Simulation summary

Crystal	Symmetry	Case	Method	Result	experiment
La4N6O5Si4	P213	-	r²SCAN	net magnetization 0.00 Bohr magnetons per atom	-
CdAl2SiSb4	I-42m	-	an optimally tuned hybrid (PBE-based, with a spin-orbit correction)	offset of the lowest direct gap above the band gap, calculated with the optimally tuned hybrid 0.20 eV	-
AlGe8	R-3m	-	r²SCAN	theoretical E_gap 0.00 eV	-
MgIr2S4	Fd-3m	-	r²SCAN	modulus of elasticity in shear 45 GPa; Young's modulus E 120 GPa	-
Be31La2Si2	P-6	-	r²SCAN	density 2.83 g/cm3; decomposition energy ΔE_d (compound minus competing phases) 112 meV/atom; atomization energy per atom 3.87 eV per atom; N(E_F) 0.16 per eV per atom	-
(201) RuSSe surface	P213	-	r²SCAN	surface energy per unit area 1.43 J/m²	-
In5N11Zr8	R-3m	-	r²SCAN	formation enthalpy -1.35 eV per atom	-
Li2MgMn3O8	P4332	-	r²SCAN	K_0 135 GPa	-
Co2Fe3NTi	P4/mmm	-	r²SCAN	volume per atom 11.3 Å³/atom	-
Y4Pt9Al24	C2/m	-	r²SCAN	formation enthalpy -1.00 eV per atom	-
Mg2S4Sn	Cmmm	-	r²SCAN+rVV10	volume per atom 20.1 Å³/atom	-
Al2Bi2CaMn4O16Pb	Pm	-	r²SCAN+rVV10	largest site-resolved magnetic moment 2.45 Bohr magnetons; magnetization 0.00 T; lowest energy among non-FM spin configurations, referenced to FM -5 meV per magnetic atom	-
Na4Ag2Se	I-42d	-	r²SCAN+rVV10	net magnetization 0.00 Bohr magnetons per atom	-
B2Fe3O6	Pnnm	-	r²SCAN+U	density 4.33 g/cm3; decomposition energy ΔE_d (compound minus competing phases) 5 meV/atom	-
Sc3SbS3	I4132	-	r²SCAN	volume per atom 23.1 Å³/atom	-
Wadsley–Roth Nb2O7Ti	-	-	r²SCAN+U	net magnetization 0.00 Bohr magnetons per atom	-
Hg2In8S13Se3Sn	R3m	-	r²SCAN+rVV10	K_0 64 GPa	-
GdNbO6Ti	Pna21	-	HSE06	theoretical E_gap 4.67 eV	-
Li2O4W	Fd-3m	-	r²SCAN	formation enthalpy -2.40 eV per atom	Li2O4W (trigonal, R-3): formation enthalpy = -1604 kJ/mol, or -2.375 eV/atom
Br2I3NaSn2	Cmcm	neutral Sn vacancy, Sn-rich	r²SCAN	defect formation enthalpy ΔH_f 1.71 eV	-
scheelite-type AgO4Tc	I41/a	-	GW (G₀W₀@r²SCAN)	theoretical E_gap 3.03 eV	-
ordered KTa0.5Nb0.5O3	Cm	-	r²SCAN	net magnetization 0.00 Bohr magnetons per atom	-
SmBe2Si2	I4/mmm	(112) surface	r²SCAN	work function φ 4.07 eV	-
(210) Cu2Mg3 surface	P4132	-	LDA	work function φ 3.69 eV	-